First-principles data

r²SCAN gives L12 MnPd3 [No. 221] a modulus of elasticity in shear of 56 GPa and a Young's modulus E of 150 GPa.
r²SCAN predicts that LuBi3O6 [R-3] has a modulus of elasticity in shear of 35 GPa and a Young's modulus E of 87 GPa.
r2SCAN+rVV10 predicts that Gd2TiO5 [Pnma] has a modulus of elasticity in shear of 67 GPa and a Young's modulus E of 174 GPa.
r²SCAN gives D1a TiCu4 a modulus of elasticity in shear of 56 GPa and a Young's modulus E of 150 GPa.
r²SCAN gives Sc5Se4 [No. 87] a modulus of elasticity in shear of 26 GPa and a Young's modulus E of 68 GPa.
r²SCAN gives merwinite (tricalcium magnesium disilicate) a modulus of elasticity in shear of 56 GPa and a Young's modulus E of 143 GPa.
r²SCAN gives GdNi2Hg [No. 51] a modulus of elasticity in shear of 46 GPa and a Young's modulus E of 120 GPa.
r2SCAN+rVV10 predicts that NdDyTe2 [R3m] has a modulus of elasticity in shear of 35 GPa and a Young's modulus E of 90 GPa.
r²SCAN gives Ti6Mn5Al [Immm] a modulus of elasticity in shear of 39 GPa and a Young's modulus E of 96 GPa.
r2SCAN+rVV10 predicts that Dy3AsSe2 [No. 71] has a modulus of elasticity in shear of 51 GPa and a Young's modulus E of 129 GPa.
r²SCAN predicts that BiCu2O4 [I41/a] has a modulus of elasticity in shear of 48 GPa and a Young's modulus E of 132 GPa.
r²SCAN gives MgCuAg2 [No. 139] a modulus of elasticity in shear of 30 GPa and a Young's modulus E of 83 GPa.
r2SCAN+rVV10 predicts that In2SbAs [I-42d] has a modulus of elasticity in shear of 25 GPa and a Young's modulus E of 65 GPa.
GGA-PBEsol predicts that SrPd2Pt3 [No. 191] has a modulus of elasticity in shear of 76 GPa and a Young's modulus E of 199 GPa.
r2SCAN+rVV10 gives Li2SrI4 [No. 12] a modulus of elasticity in shear of 5 GPa and a Young's modulus E of 13 GPa.
r²SCAN gives Lu3Co2Al3 [No. 63] a modulus of elasticity in shear of 42 GPa and a Young's modulus E of 108 GPa.
r2SCAN+rVV10 predicts that CaYBiSe4 [Pnma] has a modulus of elasticity in shear of 24 GPa and a Young's modulus E of 64 GPa.
r2SCAN+rVV10 gives ordered MgTe0.25Se0.75 [No. 160] a modulus of elasticity in shear of 16 GPa and a Young's modulus E of 43 GPa.
r2SCAN+rVV10 gives K3BiO4 [No. 2] a modulus of elasticity in shear of 18 GPa and a Young's modulus E of 48 GPa.
r²SCAN predicts that La3NiGa [No. 12] has a modulus of elasticity in shear of 13 GPa and a Young's modulus E of 36 GPa.
r²SCAN gives K2Pd3P2 [P21/c] a modulus of elasticity in shear of 18 GPa and a Young's modulus E of 49 GPa.
GGA-PBEsol gives Ni5B2 [No. 15] a modulus of elasticity in shear of 86 GPa and a Young's modulus E of 233 GPa.
r2SCAN+rVV10 gives Ga2TeS2 [No. 9] a modulus of elasticity in shear of 26 GPa and a Young's modulus E of 64 GPa.
r²SCAN gives RbAgZrTe3 [No. 11] a modulus of elasticity in shear of 9 GPa and a Young's modulus E of 24 GPa.
r²SCAN gives L12 PdCu3 [No. 221] a modulus of elasticity in shear of 53 GPa and a Young's modulus E of 145 GPa.
r2SCAN+rVV10 gives CsMnAs [No. 129] a modulus of elasticity in shear of 19 GPa and a Young's modulus E of 46 GPa.
r²SCAN predicts that SmCo4B4 [No. 86] has a modulus of elasticity in shear of 119 GPa and a Young's modulus E of 301 GPa.
r²SCAN gives Au2C3S3 [No. 12] a modulus of elasticity in shear of 14 GPa and a Young's modulus E of 37 GPa.
r²SCAN gives Ti2FeIrSb2 [No. 122] a modulus of elasticity in shear of 68 GPa and a Young's modulus E of 174 GPa.
r²SCAN gives Cs3Ca2I2Cl5 [No. 139] a modulus of elasticity in shear of 9 GPa and a Young's modulus E of 24 GPa.
r²SCAN predicts that Sr15Cu8MgIr8O48 [No. 1] has a modulus of elasticity in shear of 54 GPa and a Young's modulus E of 143 GPa.
r2SCAN+rVV10 predicts that ordered AgAlTe0.5S1.5 [No. 5] has a modulus of elasticity in shear of 17 GPa and a Young's modulus E of 47 GPa.